DFT results

At the r2SCAN level, the (10-12) face of V2RuN (P6_3/mmc) shows an electron work function of 4.1 eV.

At the r2SCAN level, Cd2MnTe3 (P3m1) shows a mass per unit volume of 5.40 g cm⁻³, an energy relative to competing phases of 6 meV per atom and a cohesive energy of the solid of 2.60 eV per atom.